Computed values

compound & space group & theory & formation energy [eV/atom] & experiment \\
\hline
YIn2N3 & Pnnm & r²SCAN & -0.50 & - \\
Cr$_3$O$_5$ & C2/c, monoclinic & r²SCANh & -2.35 & - \\
rutile-type TeO$_2$ & - & r²SCAN & -0.72 & TeO2 (P41212): formation enthalpy = -77.1 kcal/mol (298 K) \\
Nb$_3$As$_4$ & C2/m, monoclinic & r²SCAN+rVV10 & -0.72 & - \\
KBaAlO$_3$ & Cc, monoclinic & r²SCAN & -2.66 & - \\
AlVO$_4$ & Cmcm, orthorhombic & r²SCAN & -2.84 & - \\
Th$_2$ReTe & R-3m, rhombohedral & r²SCAN+rVV10 & -0.51 & - \\
LaBiO2 & P21/m & r²SCAN+rVV10 & -2.48 & - \\
Zn$_2$Al$_2$O$_5$ & P-4m2, tetragonal & r²SCAN & -2.53 & - \\
MnCo2Si2 & C2/m & r²SCAN & -0.24 & - \\
ordered CrSn$_{0.5}$Ge$_{0.5}$ & Pmma, orthorhombic & r²SCAN & 0.08 & - \\
Ag$_3$Sn$_5$Bi$_2$ & P3m1, trigonal & r²SCAN+rVV10 & 0.03 & - \\
Ti$_2$TaO$_2$N$_3$ & Cmcm, orthorhombic & r²SCANh & -2.22 & - \\
Sr3YFeN4 & P-1 & r²SCAN & -0.84 & - \\
Ir$_4$B & R-3m, rhombohedral & r²SCAN & 0.06 & - \\
IrZnGa & C2/c & r²SCAN+rVV10 & -0.40 & - \\